formula & system & method & remark & result \\
\hline
freestanding HfO$_{2}$ membrane with (011) faces and 8 cation layers, derived from the monoclinic P21/c polymorph & adsorbate-free (1 × 2) surface unit cell & r2SCAN+rVV10 & not checked against measurements & mean cation Bader charge in cation layer 1 (counted from the surface, mean of both faces) 2.58 e; mean cation Bader charge in cation layer 2 (counted from the surface, mean of both faces) 2.64 e; mean cation Bader charge in cation layer 3 (counted from the surface, mean of both faces) 2.65 e; mean cation Bader charge in cation layer 4 (counted from the surface, mean of both faces) 2.65 e \\
a free-standing (110) film of 8 cation layers cut from monoclinic (P21/c) ZrO2 & 1×2 cell, bare & r2SCAN+rVV10 & not checked against measurements & mean cation Bader charge in cation layer 1 (counted from the surface, mean of both faces) 2.59 e; mean cation Bader charge in cation layer 2 (counted from the surface, mean of both faces) 2.65 e; mean cation Bader charge in cation layer 3 (counted from the surface, mean of both faces) 2.67 e; mean cation Bader charge in cation layer 4 (counted from the surface, mean of both faces) 2.67 e \\
a free-standing (111) film of 5 cation layers cut from polar orthorhombic (Pca21) Hf0.5Zr0.5O2 & polar axis c, Hf and Zr in alternate planes, with 1 × (OH⁻ added on the positive face and H⁺ added on the negative face) per 45 Å² cell & r2SCAN+rVV10 & not checked against measurements & mean cation Bader charge in cation layer 1 (counted from the polarization's positive face) 2.65 e; mean cation Bader charge in cation layer 2 (counted from the polarization's positive face) 2.67 e; mean cation Bader charge in cation layer 3 (counted from the polarization's positive face) 2.67 e; mean cation Bader charge in cation layer 4 (counted from the polarization's positive face) 2.68 e; mean cation Bader charge in cation layer 5 (counted from the polarization's positive face) 2.65 e \\